Relaxed structures from a DFT study of these cases:
- the Si-O pair (Si on Mo's site and interstitial O) in Mo (Im-3m); 108-site supercell
- Si on Mo's site in Mo (Im-3m); 108-site supercell
- interstitial O in Mo (Im-3m); 108-site supercell

They can include metastable forms, forms that only their symmetry keeps from distorting, and reference structures, such as a clean host or a free molecule. Many lattices were held, and may come from another functional. Learned potentials proposed many of the starting structures, and made any amorphous part.

A supercell with Si in place of Mo and interstitial O (107 Mo, 1 O and 1 Si atoms), relaxed in r2SCAN:
109
Lattice="0 -9.4647 -9.4647 9.4647 -9.4647 0 -9.4647 -9.4647 0" pbc="T T T"
Mo -6.312 -18.926 -9.464
Mo 3.157 -18.926 -9.464
O -1.577 -24.939 -7.887
Mo 1.585 -23.648 -7.887
Si -1.577 -23.214 -7.887
Mo -4.74 -20.495 -7.887
Mo -1.577 -20.472 -7.887
Mo 1.585 -20.495 -7.887
Mo 4.731 -20.519 -7.887
Mo 7.887 -17.532 -7.887
Mo -7.883 -17.361 -7.887
Mo -4.733 -17.353 -7.887
Mo -1.577 -17.357 -7.887
Mo 1.578 -17.353 -7.887
Mo 4.728 -17.361 -7.887
Mo -4.74 -14.203 -7.887
Mo -1.577 -14.214 -7.887
Mo 1.585 -14.203 -7.887
Mo 4.725 -14.184 -7.887
Mo -1.577 -11.101 -7.887
Mo 1.579 -11.055 -7.887
Mo 0.017 -22.061 -6.293
Mo -3.16 -18.917 -6.305
Mo 0.005 -18.917 -6.305
Mo 3.157 -18.926 -6.311
Mo -9.437 -15.752 -6.282
Mo -6.308 -15.772 -6.31
Mo -3.155 -15.772 -6.31
Mo 0 -15.772 -6.31
Mo 3.153 -15.772 -6.31
Mo 6.282 -15.752 -6.282
Mo -6.307 -12.614 -6.307
Mo -3.157 -12.627 -6.307
Mo 0.002 -12.627 -6.307
Mo 3.152 -12.614 -6.307
Mo 6.293 -12.597 -6.293
Mo -3.157 -9.475 -6.308
Mo 0.002 -9.475 -6.308
Mo 3.153 -9.462 -6.311
Mo -1.577 -20.495 -4.725
Mo 1.583 -20.507 -4.727
Mo -4.739 -17.358 -4.726
Mo -1.577 -17.353 -4.732
Mo 1.584 -17.358 -4.726
Mo 4.739 -17.343 -4.739
Mo -7.89 -14.208 -4.735
Mo -4.737 -14.201 -4.728
Mo -1.577 -14.203 -4.725
Mo 1.582 -14.201 -4.728
Mo 4.735 -14.208 -4.735
Mo 7.887 -14.184 -4.725
Mo -1.577 -11.055 -4.731
Mo -4.739 -11.043 -4.726
Mo 1.584 -11.043 -4.726
Mo 4.727 -11.042 -4.727
Mo -1.577 -7.897 -4.728
Mo 1.571 -7.878 -4.739
Mo -0.001 -18.926 -3.153
Mo 3.155 -18.927 -3.155
Mo -6.31 -15.77 -3.155
Mo -3.155 -15.772 -3.157
Mo 0 -15.772 -3.157
Mo 3.155 -15.77 -3.155
Mo -9.462 -12.614 -3.152
Mo -6.31 -12.613 -3.155
Mo -3.158 -12.614 -3.157
Mo 0.003 -12.614 -3.157
Mo 3.155 -12.613 -3.155
Mo 6.307 -12.614 -3.152
Mo -3.154 -9.462 -3.157
Mo -0.001 -9.462 -3.157
Mo 3.155 -9.462 -3.155
Mo 6.311 -9.462 -3.153
Mo -3.155 -6.307 -3.153
Mo 0 -6.307 -3.153
Mo -1.577 -17.361 -1.582
Mo 1.571 -17.343 -1.571
Mo -4.73 -14.208 -1.575
Mo -1.577 -14.184 -1.585
Mo 1.575 -14.208 -1.575
Mo 4.728 -14.201 -1.582
Mo 7.887 -11.055 -1.579
Mo -7.881 -11.043 -1.584
Mo -4.737 -11.042 -1.583
Mo -1.577 -11.031 -1.585
Mo 1.583 -11.042 -1.583
Mo 4.726 -11.043 -1.584
Mo -4.739 -7.893 -1.584
Mo -1.577 -7.888 -1.578
Mo 1.584 -7.893 -1.584
Mo 4.739 -7.878 -1.571
Mo -1.577 -4.739 -1.585
Mo 1.582 -4.737 -1.582
Mo -3.182 -15.752 -0.027
Mo 0.027 -15.752 -0.027
Mo -6.312 -12.614 -0.003
Mo -3.171 -12.597 -0.017
Mo 0.017 -12.597 -0.017
Mo 3.157 -12.614 -0.003
Mo -3.16 -9.452 -0.005
Mo 0.005 -9.452 -0.005
Mo 6.308 -9.475 -0.002
Mo -6.308 -6.307 0
Mo -3.155 -6.307 0
Mo 0 -6.307 0
Mo 3.153 -6.307 0
Mo -3.157 -3.162 -0.002
Mo 0.002 -3.162 -0.002
Mo 0.002 -0.011 -0.002

A supercell with Si in place of Mo and interstitial O (107 Mo, 1 O and 1 Si atoms), relaxed in r2SCAN:
109
Lattice="0 -9.4647 -9.4647 9.4647 -9.4647 0 -9.4647 -9.4647 0" pbc="T T T"
Mo 3.143 -25.239 -9.456
Mo -6.319 -18.938 -9.454
Mo -3.155 -18.942 -9.456
Mo 9.456 -18.914 -9.453
Mo 0.004 -15.773 -9.458
Mo -3.153 -12.615 -9.458
Mo 0.009 -12.61 -9.46
Mo 3.171 -12.628 -9.453
Mo -3.157 -15.777 -9.432
Mo 1.545 -23.653 -7.887
Si -1.402 -23.487 -7.887
Mo -4.72 -20.527 -7.887
Mo -1.569 -20.539 -7.887
Mo 1.587 -20.497 -7.887
Mo 4.73 -20.513 -7.887
Mo -4.741 -17.361 -7.887
Mo -1.578 -17.371 -7.887
Mo 1.571 -17.354 -7.887
Mo 4.673 -17.411 -7.887
Mo -7.907 -17.34 -7.887
Mo 7.87 -17.342 -7.887
O 6.113 -15.972 -7.887
Mo -4.752 -14.197 -7.887
Mo -1.576 -14.196 -7.887
Mo 1.59 -14.2 -7.887
Mo 4.743 -14.214 -7.887
Mo -1.58 -11.029 -7.887
Mo 1.58 -11.04 -7.887
Mo -0.018 -25.215 -6.306
Mo -3.131 -22.102 -6.306
Mo 3.156 -22.078 -6.31
Mo 0.035 -22.049 -6.28
Mo -3.155 -18.942 -6.318
Mo 0.006 -18.928 -6.31
Mo 3.149 -18.935 -6.305
Mo -6.322 -15.774 -6.318
Mo -3.157 -15.777 -6.342
Mo 0.004 -15.773 -6.317
Mo 3.138 -15.775 -6.284
Mo -3.153 -12.615 -6.317
Mo 0.009 -12.61 -6.315
Mo 3.171 -12.628 -6.321
Mo -3.156 -9.482 -6.284
Mo 3.146 -9.473 -6.32
Mo -0.009 -9.449 -6.321
Mo 6.325 -15.759 -5.971
Mo -4.744 -17.363 -4.756
Mo -1.576 -17.358 -4.755
Mo -4.738 -14.195 -4.755
Mo -1.573 -20.506 -4.727
Mo 1.58 -20.504 -4.722
Mo 1.579 -17.356 -4.726
Mo 4.728 -17.356 -4.695
Mo -7.887 -14.193 -4.727
Mo -1.573 -14.192 -4.748
Mo 1.579 -14.193 -4.736
Mo 4.725 -14.186 -4.689
Mo 7.897 -14.187 -4.687
Mo -4.736 -11.041 -4.726
Mo -1.573 -11.04 -4.736
Mo 1.582 -11.037 -4.731
Mo 4.737 -11.048 -4.741
Mo -1.566 -7.895 -4.689
Mo 1.571 -7.883 -4.741
Mo -3.161 -15.78 -3.274
Mo -3.153 -18.939 -3.179
Mo 0.006 -18.93 -3.154
Mo -6.319 -15.773 -3.179
Mo 0.003 -15.771 -3.172
Mo -6.31 -12.614 -3.154
Mo -3.151 -12.616 -3.172
Mo 0.011 -12.608 -3.165
Mo 3.154 -12.614 -3.156
Mo 0.006 -9.465 -3.156
Mo 3.151 -9.469 -3.167
Mo 3.146 -15.773 -3.131
Mo -9.453 -12.608 -3.145
Mo 6.314 -12.616 -3.137
Mo -6.314 -9.469 -3.143
Mo -3.153 -9.474 -3.131
Mo 0.003 -6.306 -3.137
Mo -3.161 -6.316 -3.036
Mo -1.566 -17.36 -1.621
Mo 1.571 -17.347 -1.569
Mo -4.74 -14.186 -1.621
Mo -1.568 -14.187 -1.623
Mo 1.578 -14.193 -1.583
Mo 4.726 -14.195 -1.555
Mo -7.882 -11.037 -1.579
Mo -4.728 -11.048 -1.569
Mo -1.573 -11.042 -1.583
Mo 1.58 -11.04 -1.588
Mo 4.729 -11.041 -1.584
Mo 7.892 -11.04 -1.574
Mo -4.744 -7.899 -1.554
Mo -1.576 -7.893 -1.555
Mo 1.579 -7.891 -1.584
Mo 4.728 -7.892 -1.614
Mo -1.573 -4.728 -1.562
Mo 1.579 -4.728 -1.574
Mo -3.139 -15.759 -0.339
Mo -0.018 -15.75 -0.004
Mo -3.131 -12.638 -0.004
Mo 0.035 -12.585 -0.029
Mo 3.156 -12.613 0
Mo 0.006 -9.464 0
Mo 3.149 -9.471 -0.005
Mo 6.309 -9.482 -0.026
Mo 3.138 -6.311 -0.026

A supercell with Si in place of Mo and interstitial O (107 Mo, 1 O and 1 Si atoms), relaxed in r2SCAN:
109
Lattice="0 -9.4647 -9.4647 9.4647 -9.4647 0 -9.4647 -9.4647 0" pbc="T T T"
Mo -3.153 -15.774 -9.458
O 1.238 -25.225 -7.887
Si -1.649 -23.621 -7.887
Mo 1.637 -23.33 -7.887
Mo -4.726 -20.525 -7.887
Mo -1.575 -20.531 -7.887
Mo 4.744 -20.487 -7.887
Mo 1.585 -20.398 -7.887
Mo -7.839 -17.664 -7.887
Mo -4.729 -17.362 -7.887
Mo -1.579 -17.363 -7.887
Mo 7.848 -17.367 -7.887
Mo 1.574 -17.326 -7.887
Mo 4.731 -17.348 -7.887
Mo -4.739 -14.187 -7.887
Mo -1.578 -14.206 -7.887
Mo 1.592 -14.225 -7.887
Mo 4.776 -14.207 -7.887
Mo -1.578 -11.052 -7.887
Mo 1.582 -11.148 -7.887
Mo 0.002 -22.046 -6.298
Mo 3.181 -22.028 -6.294
Mo -3.154 -18.929 -6.307
Mo -0.004 -18.91 -6.306
Mo 3.158 -18.904 -6.306
Mo -6.279 -15.775 -6.278
Mo -3.153 -15.774 -6.316
Mo -0.003 -15.774 -6.306
Mo 3.155 -15.772 -6.306
Mo 6.299 -15.785 -6.3
Mo 9.396 -15.762 -6.298
Mo -3.15 -12.62 -6.308
Mo -0.002 -12.638 -6.304
Mo 3.161 -12.642 -6.305
Mo 6.305 -12.613 -6.303
Mo -3.157 -9.466 -6.305
Mo -0.007 -9.493 -6.299
Mo 3.174 -9.516 -6.299
Mo 7.881 -14.195 -4.765
Mo -1.58 -20.501 -4.726
Mo 1.574 -20.49 -4.729
Mo -1.584 -17.35 -4.727
Mo -4.741 -17.349 -4.736
Mo 1.576 -17.348 -4.723
Mo 4.735 -17.345 -4.727
Mo -7.887 -14.182 -4.734
Mo -4.739 -14.208 -4.738
Mo -1.583 -14.201 -4.712
Mo 1.575 -14.202 -4.725
Mo 4.734 -14.199 -4.723
Mo 1.58 -11.056 -4.725
Mo -4.725 -11.035 -4.719
Mo -1.579 -11.049 -4.726
Mo 4.741 -11.049 -4.726
Mo -1.583 -7.891 -4.729
Mo 1.573 -7.898 -4.735
Mo -0.008 -18.928 -3.153
Mo -3.158 -15.775 -3.156
Mo 3.146 -15.771 -3.156
Mo -6.309 -12.622 -3.155
Mo -3.157 -12.615 -3.156
Mo -0.003 -12.621 -3.15
Mo 3.156 -12.622 -3.155
Mo 6.308 -12.615 -3.154
Mo 9.462 -12.621 -3.16
Mo -6.311 -9.462 -3.152
Mo -3.157 -9.468 -3.154
Mo -0.008 -9.463 -3.156
Mo 3.153 -9.462 -3.158
Mo 6.308 -9.468 -3.156
Mo -3.158 -6.31 -3.154
Mo -0.005 -6.311 -3.168
Mo 3.146 -6.306 -3.154
Mo -0.005 -15.776 -3.141
Mo -1.583 -17.356 -1.58
Mo 1.573 -17.362 -1.575
Mo -4.731 -14.199 -1.587
Mo 1.578 -14.182 -1.576
Mo 4.726 -14.208 -1.572
Mo -7.884 -11.056 -1.585
Mo -4.723 -11.049 -1.583
Mo -1.58 -11.036 -1.584
Mo 1.574 -11.025 -1.581
Mo 4.739 -11.035 -1.59
Mo 7.885 -11.049 -1.583
Mo -4.741 -7.885 -1.574
Mo -1.584 -7.886 -1.582
Mo 1.576 -7.883 -1.587
Mo 4.735 -7.881 -1.582
Mo -1.583 -4.737 -1.598
Mo 1.575 -4.738 -1.585
Mo -1.584 -14.195 -1.545
Mo -0.069 -15.762 -0.012
Mo -3.16 -12.613 -0.007
Mo 0.002 -12.581 -0.011
Mo 3.181 -12.564 -0.015
Mo -6.291 -9.516 -0.011
Mo -3.154 -9.465 -0.003
Mo 6.308 -9.466 -0.004
Mo -0.004 -9.446 -0.003
Mo 3.158 -9.439 -0.003
Mo -6.279 -6.31 -0.032
Mo -0.003 -6.309 -0.004
Mo 3.155 -6.308 -0.003
Mo 6.299 -6.321 -0.009
Mo -3.15 -3.155 -0.002
Mo -0.002 -3.173 -0.005
Mo 3.161 -3.178 -0.005
Mo -0.007 -0.028 -0.011

A supercell with Si in place of Mo and interstitial O (107 Mo, 1 O and 1 Si atoms), relaxed in r2SCAN:
109
Lattice="0 -9.4647 -9.4647 9.4647 -9.4647 0 -9.4647 -9.4647 0" pbc="T T T"
Mo -6.31 -18.929 -9.462
Mo 3.155 -18.929 -9.462
Mo -3.165 -15.785 -9.425
Mo 0.01 -15.785 -9.425
Mo -3.165 -12.609 -9.425
Mo 0.01 -12.609 -9.425
Si -1.577 -23.662 -7.98
Mo 1.57 -23.662 -7.911
Mo -4.744 -20.495 -7.891
Mo -1.577 -20.514 -7.911
Mo 1.589 -20.495 -7.891
Mo 4.725 -20.5 -7.883
Mo -7.875 -17.364 -7.891
Mo -4.739 -17.359 -7.883
Mo -1.577 -17.366 -7.865
Mo 1.584 -17.359 -7.883
Mo 4.72 -17.364 -7.891
Mo 7.887 -17.345 -7.911
Mo -4.747 -14.197 -7.865
Mo 1.592 -14.197 -7.865
Mo 4.74 -14.197 -7.911
Mo -1.577 -11.028 -7.865
Mo 1.584 -11.035 -7.883
Mo -1.577 -14.197 -7.772
Mo 0.023 -25.262 -6.372
Mo -3.178 -22.061 -6.372
Mo 0.023 -22.061 -6.372
Mo 6.287 -15.797 -6.372
Mo -6.31 -18.929 -6.318
Mo -3.159 -18.926 -6.31
Mo 0.005 -18.926 -6.31
Mo 3.155 -18.929 -6.318
Mo -6.306 -15.779 -6.31
Mo -3.157 -15.777 -6.287
Mo 0.003 -15.777 -6.287
Mo 3.151 -15.779 -6.31
Mo -6.306 -12.615 -6.31
Mo -3.157 -12.617 -6.287
Mo 0.003 -12.617 -6.287
Mo 3.151 -12.615 -6.31
Mo -3.159 -9.468 -6.31
Mo 0.005 -9.468 -6.31
Mo 7.887 -14.197 -5.177
Mo -1.577 -20.497 -4.755
Mo -7.877 -14.197 -4.755
Mo 4.722 -14.197 -4.755
Mo -1.577 -7.897 -4.755
Mo 1.566 -20.518 -4.726
Mo -4.743 -17.362 -4.721
Mo -1.577 -17.357 -4.72
Mo 1.588 -17.362 -4.721
Mo 4.744 -17.341 -4.726
Mo -4.737 -14.197 -4.72
Mo -1.577 -14.197 -4.678
Mo 1.582 -14.197 -4.72
Mo 4.744 -11.053 -4.726
Mo -4.743 -11.032 -4.721
Mo -1.577 -11.037 -4.72
Mo 1.588 -11.032 -4.721
Mo 1.566 -7.876 -4.726
Mo 0.011 -22.073 -3.169
Mo -0.006 -18.933 -3.154
Mo 3.155 -18.929 -3.157
Mo 3.158 -15.769 -3.154
Mo 6.299 -15.786 -3.169
O 7.887 -14.197 -3.232
Mo -6.313 -12.625 -3.154
Mo 3.158 -12.625 -3.154
Mo 6.299 -12.608 -3.169
Mo -3.149 -9.462 -3.154
Mo -0.006 -9.462 -3.154
Mo 3.155 -9.465 -3.157
Mo 6.315 -9.468 -3.154
Mo 0.011 -6.321 -3.169
Mo 3.152 -6.304 -3.154
Mo -3.157 -15.777 -3.148
Mo 0.003 -15.777 -3.148
Mo -3.157 -12.617 -3.148
Mo 0.003 -12.617 -3.148
Mo -1.577 -17.36 -1.58
Mo 1.581 -17.356 -1.574
Mo -4.74 -14.197 -1.58
Mo 1.585 -14.197 -1.58
Mo 4.728 -14.197 -1.559
Mo -7.891 -11.046 -1.591
Mo -4.736 -11.038 -1.574
Mo -1.577 -11.034 -1.58
Mo 1.581 -11.038 -1.574
Mo 4.737 -11.046 -1.591
Mo 7.887 -11.037 -1.559
Mo -4.728 -7.883 -1.591
Mo -1.577 -7.892 -1.559
Mo 1.573 -7.883 -1.591
Mo 4.729 -7.891 -1.574
Mo 1.582 -4.732 -1.559
Mo -1.577 -14.197 -1.538
Mo -1.577 -4.732 -1.257
Mo 0.009 -15.784 -0.018
Mo -6.31 -12.617 -0.002
Mo -3.164 -12.61 -0.018
Mo 0.009 -12.61 -0.018
Mo 3.155 -12.617 -0.002
Mo -9.462 -9.465 -0.002
Mo -3.158 -9.464 -0.002
Mo 0.003 -9.464 -0.002
Mo 6.307 -9.465 -0.002
Mo -6.31 -6.312 -0.002
Mo 3.155 -6.312 -0.002
Mo 6.301 -6.319 -0.018
